DFT results

Within RPBE on rescaled r²SCAN geometries, the Ru-Ru pair (Ru on Mo's site) in Mo [Im-3m] (108-site supercell) (remark: not checked against measurements; only an order of magnitude, with no vibrational entropy) is found to have a log₁₀ Keq for the pairing reaction X + Y ⇌ XY at 100 °C (dilute limit, concentrations normalized per host atom) of 2.2 and a log₁₀ Keq for the pairing reaction X + Y ⇌ XY at 400 °C (dilute limit, concentrations normalized per host atom) of 1.6.